DFT results

At the r²SCAN level, the (010) face of AlIrLa [Pnma, no. 62] (t_film = 8.5 Å) shows an average nearest-neighbor distance of 2.615 Å, a z_max − z_min of the slab's atomic positions of 6.979 Å and a shortest interatomic contact of 2.534 Å. According to r²SCAN, the (010) face of ordered In0.8Ga0.2As0.2Sb0.8 [Imm2, no. 44] (t_film = 9.0 Å) has an average nearest-neighbor distance of 2.720 Å, a z_max − z_min of the slab's atomic positions of 7.880 Å and a shortest interatomic contact of 2.615 Å. At the r²SCAN level, the (100) face of CoYb3 [Pnma, no. 62] (t_film = 7.1 Å) shows an average nearest-neighbor distance of 2.886 Å, a z_max − z_min of the slab's atomic positions of 5.814 Å and a shortest interatomic contact of 2.856 Å. According to r²SCAN, the (010) face of AlCuNi [Cmcm, no. 63] (t_film = 11.7 Å) has an average nearest-neighbor distance of 2.459 Å, a z_max − z_min of the slab's atomic positions of 9.974 Å and a shortest interatomic contact of 2.446 Å. At the r²SCAN level, the (100) face of Ge3C [Imm2, no. 44] (t_film = 9.3 Å) shows an average nearest-neighbor distance of 1.988 Å, a z_max − z_min of the slab's atomic positions of 8.252 Å and a shortest interatomic contact of 1.336 Å. At the r²SCAN level, the (110) face of IrMoZrHf [F-43m, no. 216] (t_film = 6.9 Å) shows an average nearest-neighbor distance of 2.777 Å, a z_max − z_min of the slab's atomic positions of 4.641 Å and a shortest interatomic contact of 2.692 Å. At the HSE06 level, the (010) face of Ti2V2O7 [P-1, no. 2] (t_film = 5.0 Å) shows an average nearest-neighbor distance of 1.859 Å, a z_max − z_min of the slab's atomic positions of 3.867 Å and a shortest interatomic contact of 1.796 Å. At the r²SCAN level, the (001) face of NpSi [Cmcm, no. 63] (t_film = 17.0 Å) shows an average nearest-neighbor distance of 2.367 Å, a z_max − z_min of the slab's atomic positions of 15.87 Å and a shortest interatomic contact of 2.290 Å. At the r²SCAN level, the (11-20) face of CsClF6 [R-3, no. 148] (t_film = 15.8 Å) shows an average nearest-neighbor distance of 1.950 Å, a z_max − z_min of the slab's atomic positions of 14.58 Å and a shortest interatomic contact of 1.740 Å. At the r2SCAN+D3(BJ) level, a sheet of α-TiCl3 [R-3] (1 layer) (remark: doubtful: the cells may be in different spin or electronic states, so their differences needn't come from the stated change) shows an average nearest-neighbor distance of 2.419 Å and a unit-cell parameter a of 6.109 Å. According to r²SCAN, the (100) surface of TaPt5 [C2/m] (12.6 Å film) has an average nearest-neighbor distance of 2.709 Å, a z_max − z_min of the slab's atomic positions of 11.10 Å and a shortest interatomic contact of 2.655 Å. At the r²SCAN level, the (100) face of Ga2PdHf [Pnma, no. 62] (t_film = 6.5 Å) shows an average nearest-neighbor distance of 2.574 Å, a z_max − z_min of the slab's atomic positions of 5.571 Å and a shortest interatomic contact of 2.489 Å. At the PBEsol level, a (001) film of Y4Ga2N (about 15 Å thick (on the ordered crystal's own axes), with Dy for the outermost Y) shows an average nearest-neighbor distance of 2.537 Å, a thickness between the outermost atoms of 12.14 Å and a substituent–host NN distance in the slab of 2.398 Å. At the r²SCAN level, the (001) surface of PtCu8 [I4/mmm] (7.3 Å film) shows an average nearest-neighbor distance of 2.495 Å, a z_max − z_min of the slab's atomic positions of 5.498 Å and a shortest interatomic contact of 2.482 Å. According to r²SCAN, the (001) face of HgKSe [C2/m, no. 12] (t_film = 14.5 Å) has an average nearest-neighbor distance of 2.941 Å, a z_max − z_min of the slab's atomic positions of 11.67 Å and a shortest interatomic contact of 2.749 Å. According to PBEsol, the (101) face of Bi3Pd4 [I4/mmm, no. 139] (t_film = 7.0 Å) has an average nearest-neighbor distance of 2.777 Å, a z_max − z_min of the slab's atomic positions of 5.380 Å and a shortest interatomic contact of 2.713 Å. According to r²SCAN, the (100) face of V3Sc2O8 [C2/m, no. 12] (t_film = 5.0 Å) has an average nearest-neighbor distance of 1.907 Å, a z_max − z_min of the slab's atomic positions of 3.667 Å and a shortest interatomic contact of 1.888 Å. According to PBEsol, the (100) surface of Eu2CN2Cl2 [C2/m] (4.7 Å film) has an average nearest-neighbor distance of 1.978 Å, a z_max − z_min of the slab's atomic positions of 3.179 Å and a shortest interatomic contact of 1.236 Å. According to PBEsol, a slab cut parallel to the (110) plane of AlMg2Ca3 (ca. 11 Å thick, outermost calcium exchanged for lanthanum) has an average nearest-neighbor distance of 3.229 Å, a thickness between the outermost atoms of 8.283 Å and a substituent–host NN distance in the slab of 3.167 Å. At the r²SCAN level, the (101) surface of La3Zn2 [I4/mmm] (3.7 Å film) shows an average nearest-neighbor distance of 3.094 Å, a z_max − z_min of the slab's atomic positions of 2.746 Å and a shortest interatomic contact of 3.062 Å. According to PBEsol, the (11-20) face of ordered In0.2Ga0.8P [R3m, no. 160] (t_film = 5.9 Å) has an average nearest-neighbor distance of 2.355 Å, a z_max − z_min of the slab's atomic positions of 4.673 Å and a shortest interatomic contact of 2.318 Å. According to PBEsol, the (001) face of Sn6Au3Pd [P2_1/c, no. 14] (t_film = 14.4 Å) has an average nearest-neighbor distance of 2.700 Å, a z_max − z_min of the slab's atomic positions of 13.62 Å and a shortest interatomic contact of 2.649 Å. At the HSE06 level, the (110) surface of MnGa2O4 [C2/m] (8.6 Å film) (remark: not the ground state) shows an average nearest-neighbor distance of 1.873 Å, a z_max − z_min of the slab's atomic positions of 7.391 Å and a shortest interatomic contact of 1.794 Å. According to r²SCAN, the (110) face of MnMoV2 [F-43m, no. 216] (t_film = 8.3 Å) has an average nearest-neighbor distance of 2.466 Å, a z_max − z_min of the slab's atomic positions of 6.310 Å and a shortest interatomic contact of 2.369 Å. According to r²SCAN, the (101) face of Mo4VGe3 [I4/mcm, no. 140] (t_film = 10.9 Å) has an average nearest-neighbor distance of 2.559 Å, a z_max − z_min of the slab's atomic positions of 9.525 Å and a shortest interatomic contact of 2.450 Å. According to r²SCAN, the (11-20) face of AlIn2NAs2 [P3m1, no. 156] (t_film = 5.9 Å) has an average nearest-neighbor distance of 2.282 Å, a z_max − z_min of the slab's atomic positions of 4.890 Å and a shortest interatomic contact of 2.078 Å. At the r²SCAN level, the (110) face of PtNb4 [C2/m, no. 12] (t_film = 13.0 Å) shows an average nearest-neighbor distance of 2.702 Å, a z_max − z_min of the slab's atomic positions of 11.81 Å and a shortest interatomic contact of 2.587 Å. According to r²SCAN, the (100) face of PtCo2W [I-4m2, no. 119] (t_film = 5.5 Å) has an average nearest-neighbor distance of 2.574 Å, a z_max − z_min of the slab's atomic positions of 3.744 Å and a shortest interatomic contact of 2.502 Å. According to PBEsol, a slab cut parallel to the (11-20) plane of Zn2MgSrGe2 (about 9 Å thick, orientation given in the ordered crystal's axes, with cadmium in place of the outermost zinc) has an average nearest-neighbor distance of 2.673 Å, a thickness between the outermost atoms of 6.823 Å and a substituent–host NN distance in the slab of 2.631 Å. At the r²SCAN level, the (010) face of TiMn2Se4 [Cm, no. 8] (t_film = 3.5 Å) shows an average nearest-neighbor distance of 2.471 Å, a z_max − z_min of the slab's atomic positions of 2.778 Å and a shortest interatomic contact of 2.421 Å. At the r²SCAN level, the (001) surface of HfTiBi [Pnma] (9.1 Å film) shows an average nearest-neighbor distance of 2.911 Å, a z_max − z_min of the slab's atomic positions of 7.837 Å and a shortest interatomic contact of 2.872 Å. At the PBEsol level, the (110) surface of NbVMn2 [P4/mmm] (4.1 Å film) (remark: doubtful) shows an average nearest-neighbor distance of 2.335 Å, a z_max − z_min of the slab's atomic positions of 2.312 Å and a shortest interatomic contact of 2.280 Å.